Simulation summary

- Zn6MnO8 (Fm-3m): DFT-PBE mean electron mass 0.24 electron masses
- rhombohedral Fe3InO6 (R3): DFT-PBEsol (remark: doubtful) mean electron mass 3.82 electron masses
- orthorhombic Ga2PAs (Pmn2_1), +2% biaxial strain in the (001) plane, other dimensions held: mBJ mean electron mass 0.11 electron masses
- orthorhombic GaBiS2Te (Imm2): DFT (LDA) mean electron mass 0.79 electron masses
- rhombohedral Ge2O3H2 (R-3), +1.5% shear strain between [11-20] and [1-100]: r2SCAN+D3(BJ) mean electron mass 0.88 electron masses
- tetragonal In4YN5 (I4/m), +1.5% biaxial strain in the (001) plane: mBJ mean electron mass 0.16 electron masses
- monoclinic SnSiO4 (P2): BLYP mean electron mass 0.49 electron masses
- tetragonal TiHfPb2O6 (I4mm): DFT-PBEsol (remark: doubtful) mean electron mass 0.85 electron masses
- ScAlO3 (C2/m), on the lattice of ScGaO3: DFT-PBEsol mean electron mass 1.39 electron masses
- trigonal GaInSe2 (P3m1): PBEsol+D3(BJ) mean electron mass 0.06 electron masses
- monoclinic Ag3TlSe2 (C2/m): DFT-PBE mean electron mass 0.22 electron masses
- rhombohedral indium gallium zinc oxide (InGaZnO4) (R3m), +0.5% uniaxial strain along [11-20]: DFT-PBE mean electron mass 0.18 electron masses [measured: unstrained InGaZnO4 (amorphous): electron mass = 0.34 m_e]
- tetragonal SnZr2SiO8 (I-4m2), +2% biaxial strain in the (001) plane, other dimensions held: DFT-PBEsol mean electron mass 0.71 electron masses
- monoclinic GaScO3 (Cm), -2.4% biaxial strain in the (010) plane: DFT (LDA) mean electron mass 0.42 electron masses
- tetragonal ZnSnO2 (P4mm): DFT (LDA) (remark: doubtful) mean electron mass 0.33 electron masses
- orthorhombic diantimony triselenide (Sb2Se3) (Pnma), -0.75% uniaxial strain along [010]: GLLB-SC (remark: doubtful: the k-points may have missed a band edge, or a crossing of bands) mean electron mass 0.24 electron masses [measured: unstrained Sb2Se3 (Pnma): electron mass = 2.2 m_e]
- trigonal Zn2CdMgS4 (P3m1), +1.5% biaxial strain in the (0001) plane, other dimensions held: mBJ mean electron mass 0.29 electron masses
- LaFe3B4O12 (R32): revTPSS (remark: not the ground state; doubtful) mean electron mass 7.21 electron masses
- YSc2AlN4 (R3m): DFT-PBE (remark: doubtful: the gap is so narrow that the bands may be inverted) mean electron mass 0.27 electron masses
- Al3B5N8 (Pmm2), at 1 GPa: rev-vdW-DF2 mean electron mass 0.70 electron masses
- NaSbF6 (Fm-3m), +1.6% uniaxial strain along [110], other dimensions held: DFT-r2SCAN mean electron mass 0.95 electron masses
- trigonal W2Se3Te (P3m1), +1% biaxial strain in the (0001) plane: optB88-vdW mean electron mass 0.48 electron masses
- Si7Ge (Cm): DFT-PBEsol (remark: doubtful: the gap is so narrow that the bands may be inverted) mean electron mass 0.28 electron masses
- monoclinic HfSi5N8 (Pm): DFT-PBEsol mean electron mass 0.91 electron masses
- monoclinic PbGeSiO6 (P2): DFT-PBE mean electron mass 0.65 electron masses
- ScBN2 (P3m1), on the lattice of InBN2: LAK (remark: doubtful) mean electron mass 0.95 electron masses
- pyrite-type tin(IV) oxide, -1% biaxial strain in the (111) plane: DFT-PBE mean electron mass 0.12 electron masses [measured: unstrained SnO2 (P42/mnm): electron mass = 0.3 m_e (density-of-states)]
- orthorhombic SbTaO4 (Cmmm): DFT-PBEsol mean electron mass 0.41 electron masses
- Ti5SiN8 (I-4), +2% uniaxial strain along [100]: DFT-PBE mean electron mass 1.31 electron masses
- trigonal MoWS2Se2 (P3m1), +1% biaxial strain in the (0001) plane, other dimensions held: DFT (LDA) (remark: doubtful: the k-points may have missed a band edge, or a crossing of bands) mean electron mass 0.54 electron masses
- CaSrTi2O6 (Pmm2), -1.5% biaxial strain in the (001) plane: DFT-PBEsol (remark: doubtful) mean electron mass 0.69 electron masses
- LaYAl2O6 (I-42m): RPBE mean electron mass 0.65 electron masses